Calculated properties

crystal & case & functional & remark & result \\
\hline
hydrolysis of the Si–O bond in the SiO$_{2}$ cluster model SiF$_{3}$-OSiH$_{3}$ by H2O in aqueous solution & microsolvated by 2 additional waters, in pure water, associative channel & LC-ωPBE-D3(BJ)/SMD//B3LYP-D4 & this method missed its lab check & complexation free energy at 25 °C (reactant complex minus separated reactants) 24.0 kJ mol⁻¹; ΔG of the first intermediate (adduct) vs. separated reactants at 25 °C 6.6 kJ mol⁻¹; free energy of the hydrogen-transfer transition state TS2 with respect to the isolated reactants at 25 °C 28.9 kJ mol⁻¹; relative free energy at 25 °C of the adduct formed as the second intermediate, with the sum of the isolated reactants set to zero 14.9 kJ mol⁻¹; ΔG(separated reactants → H-transfer TS3) at 25 °C 25.9 kJ mol⁻¹; ΔG(separated reactants → adduct IM3) at 25 °C 26.9 kJ mol⁻¹ \\
Si–Si bond oxidation by H$_{2}$O$_{2}$ in the presence of HF in water (SiH$_{2}$F-SiH$_{3}$ cluster model of Si) & 3 more explicit waters, c(etchant) = 1 mol/L, etchant preassembled, oxidation in one step & ωB97M-V/C-PCM//B3LYP-D4 & this method missed its lab check & complexation free energy at 25 °C (reactant complex minus separated reactants) 23.8 kJ mol⁻¹; ΔG‡ (separated-reactant reference), 3 Si-O bonds form while Si-Si and O-O break and 4 H transfer, 25 °C 84.6 kJ mol⁻¹; Gibbs free energy change from the separated reactants to the product complex at 25 °C -515.6 kJ mol⁻¹ \\
wet-chemical oxidation of the Si-Si bond in the silicon model cluster SiH$_{3}$-SiH$_{3}$ by aqueous H$_{2}$O$_{2}$ & one-step oxidation at an etchant concentration of 1 mol/L, without further explicit waters & LC-ωPBE-D3(BJ)/SMD//B3LYP-D4 & this method missed its lab check & complexation free energy at 25 °C (reactant complex minus separated reactants) 22.9 kJ mol⁻¹; transition-state Gibbs free energy relative to separated reactants, formation of 2 Si-O bonds with Si-Si and O-O cleavage at 25 °C 175.0 kJ mol⁻¹; Gibbs free energy change from the separated reactants to the product complex at 25 °C -477.5 kJ mol⁻¹ \\
breaking of the Si-O bond in a cluster model of SiO$_{2}$, Si(OH)$_{2}$F-OSiH$_{3}$, on reaction with H$_{3}$PO$_{4}$ in the aqueous phase & no extra explicit H2O, [etchant] = 1 M, associative mechanism & ωB97M-V/C-PCM//B3LYP-D4 & this method missed its lab check & complexation free energy at 25 °C (reactant complex minus separated reactants) 11.4 kJ mol⁻¹; ΔG‡(TS1) vs. separated reactants (Si–O formation, 25 °C) 36.3 kJ mol⁻¹; ΔG of the first intermediate (adduct) vs. separated reactants at 25 °C 30.7 kJ mol⁻¹; free energy of the hydrogen-transfer transition state TS2 with respect to the isolated reactants at 25 °C 58.0 kJ mol⁻¹; relative free energy at 25 °C of the adduct formed as the second intermediate, with the sum of the isolated reactants set to zero 52.4 kJ mol⁻¹; TS3 free energy vs. free reactants (Si-O bond rupture, 25 °C) 53.0 kJ mol⁻¹ \\
aqueous cleavage of the Ge-H bond of Ge(GeH3)3-H (a cluster model of germanium) by F⁻ with NH4⁺ & extra explicit H2O: 3, etchant: 1 mol/L, preassociated, pathway: direct, no adduct & r2SCAN-D4/SMD//B3LYP-D4 & this method missed its lab check & complexation free energy at 25 °C (reactant complex minus separated reactants) 25.3 kJ mol⁻¹; Gibbs energy of the activated complex minus that of the isolated reactants at 25 °C (Ge–F formation and Ge–H rupture with transfer of hydrogen) 134.3 kJ mol⁻¹; Gibbs free energy change from the separated reactants to the product complex at 25 °C 55.1 kJ mol⁻¹ \\
Ge–Si bond cleavage in GeH(SiH$_{3}$)(OH)-SiH$_{3}$ (a cluster model of SiGe) by NH$_{2}$O⁻ in aqueous solution & 1 M etchant, +3 explicit H2O, direct reaction, no adduct formed & ωB97M-V/C-PCM//B3LYP-D4 & this method missed its lab check & complexation free energy at 25 °C (reactant complex minus separated reactants) -4.8 kJ mol⁻¹; G$_{rel}$ of the intermediate after bond scission and attachment of a new group to the center (25 °C, reference: separated reactants) 60.9 kJ mol⁻¹; free energy of the hydrogen-transfer transition state TS2 with respect to the isolated reactants at 25 °C 73.2 kJ mol⁻¹; Gibbs free energy change from the separated reactants to the product complex at 25 °C -8.7 kJ mol⁻¹ \\
the aqueous cleavage of the Si-N bond of Si(NH2)3-NH2 (a cluster model of silicon nitride) by H3PO4 & 1 further explicit water, etchant at 1 mol/L, associative path & ωB97M-V/C-PCM//B3LYP-D4 & this method missed its lab check & complexation free energy at 25 °C (reactant complex minus separated reactants) -8.0 kJ mol⁻¹; ΔG‡(TS1) vs. separated reactants (Si–O formation + H transfer, 25 °C) 15.3 kJ mol⁻¹; G$_{rel}$ of the intermediate (adduct, 25 °C, separated reactants as reference) -70.4 kJ mol⁻¹; ΔG$_{TS2}$ relative to the free reactants (Si-N breaking, T = 25 °C) -43.0 kJ mol⁻¹; Gibbs free energy change from the separated reactants to the product complex at 25 °C -95.0 kJ mol⁻¹ \\
Si-N bond breaking by aqueous N(CH$_{3}$)$_{4}$⁺/OH⁻ etchant in the Si nitride model cluster Si(NH$_{2}$)$_{2}$(OH)-NH$_{2}$ & reactants plus 3 explicit H2O, preformed etchant complex conc. 1 M, associative mechanism & LC-ωPBE-D3(BJ)/SMD//B3LYP-D4 & this method missed its lab check & complexation free energy at 25 °C (reactant complex minus separated reactants) 3.4 kJ mol⁻¹; ΔG‡(TS1) vs. separated reactants (Si–O formation + H transfer, 25 °C) 69.3 kJ mol⁻¹; ΔG of the first intermediate (adduct) vs. separated reactants at 25 °C 29.5 kJ mol⁻¹; free energy of the hydrogen-transfer transition state TS2 with respect to the isolated reactants at 25 °C 36.4 kJ mol⁻¹; relative free energy at 25 °C of the adduct formed as the second intermediate, with the sum of the isolated reactants set to zero 6.9 kJ mol⁻¹; Gibbs energy of the third activated complex (breaking of the Si-N bond and transfer of H) minus that of the separated reactants at 25 °C 8.3 kJ mol⁻¹ \\
Ge-Ge bond oxidation by HO$_{2}$⁻ in water (Ge cluster model Ge(OH)F$_{2}$-GeH$_{3}$) & multistep oxidation in 1 M etchant with 3 extra explicit solvent waters & ωB97M-V/C-PCM//B3LYP-D4 & this method missed its lab check & complexation free energy at 25 °C (reactant complex minus separated reactants) -24.1 kJ mol⁻¹; Gibbs free energy change from the isolated reactants to the first transition state, where the germanium–oxygen bond forms and the germanium–germanium bond breaks, at 25 °C 24.5 kJ mol⁻¹; G(intermediate) − G(separated reactants) at 25 °C (bond cleaved, no new bond in its place) -56.3 kJ mol⁻¹; Gibbs free energy change from the separated reactants to the product complex at 25 °C -438.8 kJ mol⁻¹ \\
corner-site SiH-Si bond of a Si10 cluster model of H-terminated Si(111), oxidized in water by a H$_{2}$O$_{2}$ + HF mixture & 3 more explicit waters, c(etchant) = 1 mol/L, etchant preassembled, oxidation in one step & PBE0-D3(BJ)/SMD//B3LYP-D4 & this method missed its lab check & complexation free energy at 25 °C (reactant complex minus separated reactants) 28.0 kJ mol⁻¹; ΔG‡ (separated-reactant reference), 2 Si-O bonds form while Si-Si and O-O break and 4 H transfer, 25 °C 117.0 kJ mol⁻¹; Gibbs free energy change from the separated reactants to the product complex at 25 °C -425.3 kJ mol⁻¹ \\
the aqueous cleavage of the Si-Si bond of Si(OH)F-Si on an edge of a ten-atom cage cut from silicon and capped with H, as on a (100) face (a cluster model of silicon) by acid hydrolysis with H3O⁺ & 3 further explicit waters, etchant at 1 mol/L, associative path & ωB97M-V/C-PCM//B3LYP-D4 & this method missed its lab check; probably too high, as the hydronium must stay beside the bond & complexation free energy at 25 °C (reactant complex minus separated reactants) 39.9 kJ mol⁻¹; ΔG‡(TS1) vs. separated reactants (Si–O formation, 25 °C) 74.3 kJ mol⁻¹; ΔG of the first intermediate (adduct) vs. separated reactants at 25 °C 72.8 kJ mol⁻¹; relative free energy at 25 °C of the adduct formed as the second intermediate, with the sum of the isolated reactants set to zero 115.0 kJ mol⁻¹; relative free energy of TS3 with respect to the isolated reactants (Si-Si bond scission, at 25 °C) 143.2 kJ mol⁻¹; Gibbs free energy change ΔG from the free reactants to the 3rd intermediate (bond broken, central atom bearing a new group) at 25 °C 139.3 kJ mol⁻¹ \\
cleavage of the Ge-Ge linkage in the Ge cluster model GeH(GeH$_{3}$)$_{2}$-GeH$_{3}$ by aqueous HF together with H$_{3}$O⁺ & 3 additional explicit solvent waters, etchant standard state 1 mol/L, etchant pieces together from the start, dissociative & ωB97M-V/SMD//B3LYP-D4 & this method missed its lab check; a structure keeps a stray imaginary mode & complexation free energy at 25 °C (reactant complex minus separated reactants) 29.2 kJ mol⁻¹ \\
hydrolysis of the Mo–O bond in the MoO$_{3}$ cluster model MoO$_{2}$(OH)-OMoO$_{2}$OH by H2O in aqueous solution & hydrolysis, 1 extra explicit water, pure water & ωB97M-V/SMD//B3LYP-D4 & this method missed its lab check; includes the metal's uptake of water; the metal may hold too few waters; forms with a further bridge, which can be much lower, were left out & complexation free energy at 25 °C (reactant complex minus separated reactants) -0.6 kJ mol⁻¹; Gibbs energy of the transition state relative to the separated reactants (Mo-O breaks and 2 H transfers, 25 °C) 36.1 kJ/mol; Gibbs free energy change from the separated reactants to the product complex at 25 °C 23.7 kJ mol⁻¹ \\
breaking of the Si-Ge bond in a cluster model of SiGe, Si(GeH$_{3}$)(OH)$_{2}$-GeH$_{3}$, on reaction with HF in the aqueous phase & no further explicit waters, etchant at 1 mol/L, direct path with no adduct & ωB97M-V/SMD//B3LYP-D4 & this method missed its lab check & complexation free energy at 25 °C (reactant complex minus separated reactants) 5.5 kJ mol⁻¹; Gibbs free energy of the transition state (Si–F formation, Si–Ge cleavage and H transfer) relative to the separated reactants at 25 °C 156.5 kJ mol⁻¹; Gibbs free energy change from the separated reactants to the product complex at 25 °C -121.1 kJ mol⁻¹ \\
oxidation of the Si(OH)$_{3}$-H Si-H bond by H$_{2}$O$_{2}$ in F⁻-containing aqueous solution & 3 extra waters included explicitly, relative to the preassociated etchant at 1 M, multistep oxidation path & r2SCAN-D4/SMD//B3LYP-D4 & this method missed its lab check & complexation free energy at 25 °C (reactant complex minus separated reactants) -5.9 kJ mol⁻¹; ΔG(separated reactants → TS1) for Si-O formation with 3 H transfers at 25 °C 62.2 kJ mol⁻¹; G$_{rel}$ of the intermediate (adduct, 25 °C, separated reactants as reference) 46.6 kJ mol⁻¹; G$_{rel}$ of TS2 (H–O formation + Si–H scission + O–O scission + H transfer, 25 °C, zero at isolated reactants) 49.6 kJ mol⁻¹; Gibbs free energy change from the separated reactants to the product complex at 25 °C -449.1 kJ mol⁻¹ \\
aqueous H$_{2}$O$_{2}$ with NH$_{3}$ oxidizing the Ge-Ge bond of the germanium model cluster GeH(GeH$_{3}$)(OH)-GeH$_{3}$ & 3 more explicit waters, c(etchant) = 1 mol/L, etchant preassembled, oxidation in one step & ωB97M-V/SMD//B3LYP-D4 & this method missed its lab check & complexation free energy at 25 °C (reactant complex minus separated reactants) 19.4 kJ mol⁻¹; Gibbs energy of the transition state relative to the separated reactants (2 Ge-O bonds form, Ge-Ge breaks, O-O breaks and H transfer, 25 °C) 113.6 kJ mol⁻¹; Gibbs free energy change from the separated reactants to the product complex at 25 °C -347.7 kJ mol⁻¹ \\